DFT results

Crystal & System & Method & Remark & Result \\
\hline
reaction Ru(CH2CHCHCH2)(PhEt)* → Ru(PhEt)* + CH2CHCHCH2* on Ru(10-11) & PhEt: ethylbenzene & harmonic transition-state theory on optB88-vdW//rev-vdW-DF2 & the same calculation in rev-vdW-DF2 missed its lab check on barriers; the barrier may be far too high, as the path may not begin at the reactant's lowest pose; the saddle is mainly another motion than the bond's breaking & log10 k$_{fwd}$ (s⁻¹) at 200 °C 8.1; log10 k$_{fwd}$ (s⁻¹) at 300 °C 9.1; log10 k$_{fwd}$ (s⁻¹) at 400 °C 9.8; 300 °C reverse rate constant per site at unit coverages, log10(k/s⁻¹) 7.7; log10 of the reactive sticking coefficient at 300 °C 0.0 \\
bond scission of adsorbed MoO(CH$_{3}$)Cl that gives MoO(CH$_{3}$)* and Cl* on molybdenum (110) & - & harmonic transition-state theory on r2SCAN+rVV10//rev-vdW-DF2 & the same calculation in rev-vdW-DF2 missed its lab check on barriers & log10 k$_{fwd}$ (s⁻¹) at 200 °C 10.7; log10 k$_{fwd}$ (s⁻¹) at 300 °C 11.2; log10 k$_{fwd}$ (s⁻¹) at 400 °C 11.5; 300 °C reverse rate constant per site at unit coverages, log10(k/s⁻¹) 6.8 \\